Computed values

We ran DFT (r2SCAN) on Mn7Ge (Imm2) and found that its magnetic moment per atom is 0.00 μB/atom.
We ran r2SCAN+rVV10 on BiGeSe4 (C2/m) and found that its density is 5.59 g/cm3, its formation energy ΔEcp relative to the most competing phases is 84 meV atom⁻¹, its cohesive energy is 3.15 eV atom⁻¹ and its density of states at the Fermi level is 0.09 per eV per atom.
When Ga4As3P (P-43m) is calculated with DFT (r2SCAN), the G is 50 GPa and the elastic modulus is 123 GPa.
We ran r2SCAN+rVV10 on B3C2N3 (R-3c) and found that its magnetic moment per atom is 0.00 μB/atom.
We ran r2SCAN+U on Ni3NbO6 (P-1) and found that its volume is 10.3 Å³ per atom.
We ran r2SCAN+rVV10 on Bi3GaSe6 (Pnma) and found that its density is 6.63 g/cm3, its formation energy ΔEcp relative to the most competing phases is 45 meV atom⁻¹ and its cohesive energy is 3.15 eV atom⁻¹.
We ran r2SCAN+U on manganese nitrate (Mn(NO3)2) (Pa-3) and found that its compression modulus is 34 GPa.
We ran DFT (r2SCAN) on La5Ni2As (I4/mcm) and found that its volume is 26.5 Å³ per atom.
When WP2Se7 (C2) is calculated with r2SCAN+rVV10, the volume is 29.3 Å³ per atom.
We ran r2SCAN+rVV10 on Ag2CuPO4 (P-1) and found that its magnetic moment per atom is 0.00 μB/atom.
We ran hybrid DFT (HSE06) on H4Si5C2O8 (I-4) and found that its calculated direct band gap is 7.25 eV.
When cuprite-type silver oxide is calculated with DFT (r2SCAN), the enthalpy of formation is -0.15 eV atom⁻¹. As measured, it has a formation enthalpy of -31.1 kJ/mol (298.15 K).
When K4Cr4Te7Se (R3m) is calculated with r2SCAN+rVV10, the compression modulus is 41 GPa.
When Tb2Tc2O7 (Fd-3m) (transition: Néel) is calculated with HSE06 fit to orders, the MFA antiferromagnetic ordering temperature T_N by total-energy mapping with the HSE06 hybrid functional is 48 K and the Weiss temperature θ from exchange constants fitted to HSE06 spin-configuration energies is -179 K.
We ran DFT (r2SCAN) on Pa2Se3 (Pnma) and found that its enthalpy of formation is -1.59 eV atom⁻¹.
We ran DFT (r2SCAN) on the (102) surface of AgCu2AsS4 (I-4) (remark: may be polar) and found that its E_surf is 0.32 J m-2.
When the (1 0 0) face of Bi2FeO5 (P1) is calculated with DFT (r2SCAN), the E_surf is 0.46 J m-2.
We ran DFT (r2SCAN) on SrCr2As2 (P-3m1) and found that its enthalpy of formation is -0.68 eV atom⁻¹.
We ran G0W0 from HSE06 with spin-orbit coupling on In4SbAs3 (P-43m) and found that its signed inversion gap at the G0W0 level (negative when bands are inverted) is 0.07 eV, its energy margin of the class assignment at the G0W0 level is 0.07 eV and its lasting inversion energy from one-shot GW is 0.07 eV.
When Li2PdH2 (I4/mmm) is calculated with DFT (r2SCAN), the enthalpy of formation is -0.46 eV atom⁻¹.
When BaGa5Si3 (P21/m) (no spin) is calculated with DFT (r2SCAN), the volume is 21.9 Å³ per atom.
When C3Sb4 (P-1) is calculated with r2SCAN+rVV10, the volume is 22.3 Å³ per atom.
When NiFe2SiO6 (Pnma) is calculated with r2SCAN+U, the largest atomic magnetic moment is 3.85 μB, the magnetization is 0.00 T and the energy change from FM to the most stable non-FM ordering is -81 meV per magnetic atom.
We ran hybrid DFT (HSE06) on ZnFe2S4 (Pc) and found that its calculated electronic band gap is 2.28 eV.